Computed values

Q: What does r2SCAN give for MgZn2O3 (P3m1)?
A: The static permittivity is 7.8.

Q: What does PBEsol give for MgSiO3 orthopyroxene ([010]–[001] shear strain: +1.5%)?
A: The static permittivity is 7.4.
Measurements on unstrained MgSiO3 (enstatite, Pbca) find a static permittivity of 8 (typical rounded value, at MHz to GHz).

Q: What does PBEsol give for Sc2Ge2O7 (P4_32_12)?
A: The static permittivity is 14.5.

Q: What does PBEsol give for RbNCO (R3m)?
A: The static permittivity is 4.2.

Q: What does PBEsol give for BeMg2Se2Te (P3m1)?
A: The static permittivity is 7.9.

Q: What does r2SCAN give for δ-VPO5 (-1% strain applied along the [001] axis)?
A: The static permittivity is 10.5.

Q: What does PBEsol give for Sr4BaS5 (I4/mmm)?
A: The static permittivity is 12.5.

Task: estimate the PBEsol result for Ba2SeH2 (I4/mmm).
Answer: static permittivity 13.1

Task: estimate the PBEsol result for Mg2ZrSiO6 (R3).
Answer: static permittivity 16.5

Q: What does PBEsol give for Mg2Cd2Se3Te (C2)?
A: The static permittivity is 9.1.

Q: What does PBEsol give for Ac2SeTeH2 (P-3m1)?
A: The static permittivity is 13.8.

Q: What does PBEsol give for Li2SiO3 (Cmc2_1) (+1.2% strain applied along the [010] axis)?
A: The static permittivity is 6.4.
Measurements on unstrained Li2SiO3 (Cmc21) find a static permittivity of 6.7 (1 kHz to 10 MHz).